* Y13Lu3O24 in P1, triclinic: r²SCAN maximum Pockels coefficient r_max 0.10 pm/V, maximum electro-optic figure of merit n³r 0.71 pm/V, maximum electro-optic figure of merit n³r/ε (ε along the field) 0.06 pm/V
* V2ZrCaO8 in I-4m2, tetragonal, n-type carriers: HSE06 + spin-orbit coupling thermoelectric power at 600 K and a carrier density of 1e+18 cm⁻³ -576 μV/K, thermoelectric power at 600 K and a carrier density of 1e+19 cm⁻³ -379 μV/K, thermoelectric power at 600 K and a carrier density of 1e+20 cm⁻³ -191 μV/K, thermoelectric power at 600 K and a carrier density of 1e+21 cm⁻³ -59 μV/K